Calculated properties

formula	case	theory	remark	net number of Ru atoms deposited per unit area per cycle at 100 °C [atoms/nm²]
thermal atomic layer deposition of Ru on Ru(0001) using Ru(CO)5, HI and H2, pulsed in that order	doses: 10 Pa for 2 s then 100 Pa for 10 s then 100 Pa for 10 s, with 5 s purges	a mean-field microkinetic model on r2SCAN+rVV10//rev-vdW-DF2 (worse than guessing on published processes)	this model missed its lab check; the model has no sink for the precursor's carbon, so any that stays limits growth; unlimited, CVD-like growth from an endless supply of gas	0.24